{"compound": "C3 Ga2 Hf6 Pb3", "space_group": "R-3m", "method": "DFT (r2SCAN)", "volume per atom [Å³ per atom]": 19.0}
{"compound": "Cu2 Ga6 Ti3 Zn1", "space_group": "I4/mmm", "method": "r2SCAN+rVV10", "crystal density [g cm⁻³]": 7.21, "formation energy ΔEcp relative to the most competing phases [meV/atom]": 85, "cohesive energy per atom [eV/atom]": 3.92, "density of states at the Fermi level [per eV per atom]": 0.49}
{"compound": "MnFe3CoAs4", "space_group": "Cm", "method": "DFT (r2SCAN)", "calculated energy band gap [eV]": 0.00}
{"compound": "La4 Mg3 O18 W3", "space_group": "P-1", "method": "hybrid DFT (HSE06)", "magnetic moment per atom [μ_B/atom]": 0.00}
{"compound": "Al1 As2 Ga1 O8", "space_group": "P-1", "method": "r2SCAN+rVV10", "ΔEf [eV/atom]": -1.95}
{"compound": "Ba1 F6 Pb1", "space_group": "R-3", "method": "DFT (r2SCAN)", "bulk modulus B [GPa]": 42}
{"compound": "Al2 N6 Ta1 Zr2", "space_group": "R-3m", "system": "treated as non-magnetic", "method": "DFT (r2SCAN)", "volume per atom [Å³ per atom]": 11.2}
{"compound": "NaAgAl2O4", "space_group": "Pc", "method": "DFT (r2SCAN)", "ΔEf [eV/atom]": -2.47}
{"compound": "NaBaZrSbO6", "space_group": "R3", "method": "DFT (r2SCAN)", "crystal density [g cm⁻³]": 5.78, "formation energy ΔEcp relative to the most competing phases [meV/atom]": 8, "cohesive energy per atom [eV/atom]": 5.52}
{"compound": "Ga1 Na10 P6 Ta1", "space_group": "Pc", "method": "DFT (r2SCAN)", "shear modulus G [GPa]": 20, "modulus of elasticity in tension [GPa]": 50}
{"compound": "As32 Na1 Sc36 Te8", "space_group": "C2/m", "method": "r2SCAN+rVV10", "bulk modulus B [GPa]": 79}
{"compound": "Co1 Ru1 Sc1", "space_group": "P4122", "method": "DFT (r2SCAN)", "crystal density [g cm⁻³]": 7.58, "formation energy ΔEcp relative to the most competing phases [meV/atom]": 15, "cohesive energy per atom [eV/atom]": 5.37, "density of states at the Fermi level [per eV per atom]": 0.84}
{"compound": "MgRhSn2", "space_group": "Pnma", "system": "(210) surface", "method": "DFT (r2SCAN)", "surface energy σ [J m-2]": 0.71}
{"compound": "Ba2(SO4)2·H2O", "space_group": "P21/m", "method": "DFT (r2SCAN)", "ΔEf [eV/atom]": -2.13}
{"compound": "Al1 As24 Co7 K1", "space_group": "R3", "method": "DFT (r2SCAN)", "calculated energy band gap [eV]": 0.00}
{"compound": "Co5 Fe1 Si2", "space_group": "P4/mmm", "system": "interstitial hydrogen atom", "method": "DFT (r2SCAN)", "remark": "in a cell of 16 atoms", "Eb of one added H atom [eV]": -1.04, "volume change on inserting one H atom [Å3]": 3.8}
{"compound": "Ca1 Ge4 Hf4", "space_group": "P21/c", "method": "DFT (r2SCAN)", "crystal density [g cm⁻³]": 9.78, "formation energy ΔEcp relative to the most competing phases [meV/atom]": 41, "cohesive energy per atom [eV/atom]": 5.50, "density of states at the Fermi level [per eV per atom]": 0.59}
{"compound": "BSe", "space_group": "R-3m", "method": "hybrid DFT (HSE06)", "calculated smallest valence-to-conduction band separation at the same k-point [eV]": 3.94, "calculated SOC-corrected band gap [eV]": 2.63}
{"compound": "Cd3BeTe4", "space_group": "R3m", "method": "r2SCAN+rVV10", "crystal density [g cm⁻³]": 5.64, "cohesive energy per atom [eV/atom]": 2.67}
{"compound": "Bi1 N1 Zr2", "space_group": "P63/mmc", "method": "DFT (r2SCAN)", "magnetic moment per atom [μ_B/atom]": 0.00}
{"compound": "Ag15Cd8InSi8Se24S8", "space_group": "P1", "method": "HSEsol", "ΔEf [eV/atom]": -0.47}
{"compound": "Ga3 Ir3 Pt1 Zn1", "space_group": "P4mm", "system": "(104)-oriented surface", "method": "DFT (r2SCAN)", "surface energy σ [J m-2]": 1.35}
{"compound": "Al1 Mo1 Si1", "space_group": "P3212", "method": "DFT (r2SCAN)", "average vacancy-set energy [eV]": 2.67}
{"compound": "As1 Ga1 Sc2", "space_group": "Cmcm", "system": "(010)-oriented surface", "method": "DFT (r2SCAN)", "vacuum work function [eV]": 4.07}